[r2SCAN meta-GGA] hexagonal Li4IrN2 (P6_3/mmc, hexagonal): total magnetic moment per atom = 0.0 μB per atom
[r²SCAN+rVV10] PtSiS (Pbca): κph,a (300 K, r2SCAN BTE) = 35.96 W/(m·K), phonon thermal conductivity along b at 300 K from r²SCAN Boltzmann transport calculations = 41.59 W/(m·K), c-axis phonon thermal conductivity κph at T = 300 K (Boltzmann transport equation, r²SCAN meta-GGA) = 20.74 W/(m·K), phonon mean-free-path at a normalised accumulated thermal conductivity of 0.5 at 300 K (Peierls–Boltzmann equation, r²SCAN) = 219.1 nm, directionally averaged lattice thermal conductivity κl at 300 K for a monoisotopic composition (Peierls–Boltzmann equation, r2SCAN) = 33.52 W/(m·K), fractional four-phonon contribution to the inverse lifetime of heat-carrying phonons at 300 K from Boltzmann transport theory at the r2SCAN level = 3.0 %
[r²SCAN+rVV10] tetragonal KCd2AlTe4 (I-42m, tetragonal): volumetric mass density = 4.86 g/cm^3, E_hull (compound itself excluded from the hull) = 90 meV atom⁻¹, E_coh per atom = 2.81 eV per atom
[anisotropic Eliashberg theory in r²SCAN] orthorhombic V3BN (Pnma, orthorhombic): r2SCAN superconducting critical temperature from the anisotropic Eliashberg equations with any spin–orbit coupling (SOC) correction applied = 4.6 K
[GW (G0W0 from r²SCAN)] orthorhombic GeWO4 (Pna2_1, orthorhombic), start: r²SCAN: theoretical band gap = 2.7 eV
[Boltzmann equation in r²SCAN+U] Mg2FeF6 (P42/mnm), temperature: 300 (remark: without scattering by spins): average lattice thermal conductivity at 300 K (r2SCAN+U) = 10.4 W/(m·K), smallest principal value of the lattice thermal conductivity tensor at 300 K from the Boltzmann transport equation with r²SCAN+U = 9.94 W/(m·K), r2SCAN+U Boltzmann-transport phonon thermal conductivity anisotropy factor (highest/lowest direction) at T = 300 K = 1.12
[Boltzmann equation in r²SCAN] triclinic Be4O3(SeO4) (P1, triclinic): proportion of κL due to wave-like phonon tunnelling at 300 K (Boltzmann equation, r2SCAN) = 8.53 %, ratio of κL in the most conductive direction to that in the least conductive at 300 K (Boltzmann transport, r²SCAN) = 3.50, minimum principal component of κph(300 K) from the BTE at the r²SCAN level = 2.66 W/(m·K), average relative linewidth ⟨Γ/ω⟩ at 300 K from the r2SCAN phonon Boltzmann equation = 1.58 %, isotropic average of the lattice thermal conductivity at 300 K at the r2SCAN level = 6.9 W/(m·K)
[r2SCAN meta-GGA] KNiIr2S6 (P-31m): mean atomic volume = 24 Å3/atom